{"formula": "bare tungsten(110)", "case": "reaction Hf(NMe2)4 → C8H23HfN4* + H* (by C-H scission; Hf(NMe2)4 = tetrakis(dimethylamido)hafnium) at a full inhibitor layer of N,N-dimethylaniline (bound by PhNMe2 → C8H10N* + ½ H2; 2.0 per nm²), 1.48 nm² cell, gas at 10 Pa", "xc": "transition-state theory on rev-vdW-DF2//r2SCAN+rVV10", "remark": "not checked against measurements; assumes that the H is carried off; with estimated vibrations", "log10 of the site-normalized net reaction rate in s⁻¹ at 150 °C, with competing channels neglected": -14.0, "log10 of the site-normalized net reaction rate in s⁻¹ at 250 °C, with competing channels neglected": -12.6, "log10 of the site-normalized net reaction rate in s⁻¹ at 350 °C, with competing channels neglected": -11.6}
{"formula": "hydrogenated amorphous silicon nitride (a-SiN:H, 20 at.% H, Si44N62H26 supercell)", "case": "reaction Si-H + H2 → Si-H + H2 of one molecule with one Si-H bond, at one 1.48 Å bond picked for a low transition state, with the attacked Si bonded to 1 H and 3 N, and the leaving H to 1 Si", "xc": "transition-state theory on r2SCAN+rVV10", "remark": "not checked against measurements; the glass is a bond-switching model; other bonds change too; may be several orders of magnitude too high; no tunnelling or back reaction", "decadic logarithm of the rate coefficient in s⁻¹ for a molecule in the site neighbouring the bond at 25 °C": -22.1, "log10 of the reaction rate per bond in s⁻¹ at 25 °C, in equilibrium with the gas at 1 bar": -23.4}
{"formula": "an adatom of Sb on free-standing monolayer 2H-MoS2", "xc": "HSE06", "favoured charge state q for E_F in the middle of the gap [e]": 0.00, "most positive thermodynamically stable charge [e]": 1, "q_min (stable charge states) [e]": 0.00}
{"formula": "α-cristobalite SiO2(101) with 4.9 single silanols per nm²", "case": "band of the rock of CH2 bonded to C and N (mixed with the rock of CH3 bonded to C; rock of CH3 bonded to N; the higher in wavenumber of 2 such; one mode per cell) at the reacting site after the step O-H* + Hf(NEtMe)4 → O-Hf(NEtMe)3* + HNEtMe, 1.6 nm² cell", "xc": "r2SCAN+rVV10", "remark": "such values missed their lab check in r2SCAN+rVV10; the product may have lower forms", "harmonic frequency [1/cm]": 1163}
{"formula": "Ge–Si hydrolysis (cluster: Ge(SiH3)2F-SiH3, model for: SiGe, reagent and solvent: water)", "case": "3 further explicit waters, in pure water, associative path", "xc": "ωB97M-V/SMD//B3LYP-D4", "remark": "this method missed its lab check", "electronic complexation energy (reactant complex minus separated reactants) [kJ/mol]": -34.6, "electronic energy of TS2 (Ge–Si bond cleavage and 2 H transfers) relative to separated reactants [kJ/mol]": 135.6, "electronic energy of the post-reaction complex with respect to the separated reactants [kJ/mol]": -37.9}
{"formula": "RhH(PF3)3 on P/Rh(111) at an P precoverage of 5.1 atoms/nm²", "case": "1.57 nm² cell", "xc": "rev-vdW-DF2", "Bader net charge Q_ads [e]": -0.01, "work function change upon adsorption, ΔΦ [eV]": -0.11, "wavenumber of the stiffest harmonic adsorbate mode [1/cm]": 987}
{"formula": "loss of S⁻ from FeS2 on gas-phase electron attachment to leave neutral FeS", "xc": "CCSD(T)//ωB97X-D3(BJ)", "remark": "not checked against measurements; a ground state's spin is unsure", "E_th (thermochemical, 0 K) [eV]": 0.74}
{"formula": "acetylacetonate release AlH2(acac)* → AlH2* + acac* on iridium (111)", "case": "acac: acetylacetonate", "xc": "rev-vdW-DF2", "remark": "this method missed its lab check; the path may rise further; the barrier may be far too high, as the path may not begin at the reactant's lowest pose; only an estimate, as no saddle converged", "transition-state energy relative to the gas-phase reactant [eV]": -0.18}
{"formula": "amorphous Al2O3 on amorphous InGa3Zn2O8", "case": "model's 4 O atoms bonded to two Ga and two Zn in the amorphous InGa3Zn2O8 in a stack", "xc": "PBEsol on HSE06 geometries", "remark": "atoms' shifts narrowly missed their lab check; one small model of the interface", "average initial-state O 1s core-level shift relative to the mean binding energy inside the amorphous InGa3Zn2O8 [eV]": 0.29, "minimum O 1s binding-energy shift in the initial-state approximation, referenced to the mean line inside the amorphous InGa3Zn2O8 layer [eV]": -0.07, "highest initial-state O 1s CLS from the average line in the interior of the amorphous InGa3Zn2O8 [eV]": 0.81}
{"formula": "L12 LaPd3", "sg": "Pm-3m, #221", "case": "r2SCAN structure", "xc": "LAK + Boltzmann transport with a constant mean free path", "remark": "the same calculation in r2SCAN missed its lab check", "ordinary R_H (295 K, B → 0) [×10⁻¹⁰ m³/C]": 1.23}
{"formula": "Hf0.5Zr0.5O2:Al (Pca2₁, 6.25% cation-site substitution, 1.56% of O sites vacant for charge balance)", "case": "(001) film at -3% biaxial strain, one quasi-random Hf15Zr15Al2O63 cell, uniform polarization reversal through the tetragonal structure", "xc": "r2SCAN+rVV10", "remark": "not checked against measurements", "ferroelectric switching barrier [meV per formula unit]": 74.5, "end-point energy difference of the switching path (final minus initial) at fixed dopant arrangement [meV per formula unit]": 42.5, "P_s = ΔP/2 along the c axis [μC cm⁻²]": 54.4}
{"formula": "isolated neutral Ga–Mo diatomic system", "case": "lowest electronic state found, head-on collision, by centre-of-mass energy", "xc": "scalar-relativistic ωB97M-V", "remark": "not checked against measurements", "r_min at 1000 eV [Å]": 0.613, "r_min at 3000 eV [Å]": 0.4371}
{"formula": "Si", "case": "substitutional N atom next to a substitutional Au atom (NSi–AuSi), charge +1, Cs symmetry, local vibrational mode: the highest of 2", "xc": "PBEsol at r2SCAN's lattice", "vibrational wavenumber in the harmonic approximation using a cell with 64 sites and a single k point [1/cm]": 627}
{"formula": "α-Al2O3", "case": "Ta substitutional on Al (TaAl), in its lowest form at each charge", "xc": "r²SCAN", "remark": "the supercell may bias an open shell's anisotropy; not checked against measurements", "lowest principal value of the force dipole tensor at defect charge q = 0 (positive when it dilates the crystal) [eV]": 15.2, "P_2 (q = 0), elastic dipole tensor eigenvalue with P_1 ≤ P_2 ≤ P_3 (positive for expansion) [eV]": 18.1, "largest eigenvalue of the defect force-dipole tensor at charge 0 (positive when the defect expands the lattice) [eV]": 18.1}
{"formula": "gaseous (SiF3)2O", "case": "name: hexafluorodisiloxane", "xc": "B2GP-PLYP-D3(BJ)//ωB97X-D3(BJ)", "IE_v [eV]": 14.66, "adiabatic IP [eV]": 13.25}
{"formula": "gas-phase reaction S(OtBu)2 → S(OH)(OtBu) + Me2C=CH2", "xc": "PBE0-D3(BJ)", "imaginary frequency of the transition state (absolute value) [1/cm]": 1385, "C-H distance of the breaking bond at the TS [Å]": 1.268, "O-C distance of the breaking bond at the TS [Å]": 2.467, "forming O-H bond length in the transition state [Å]": 1.390}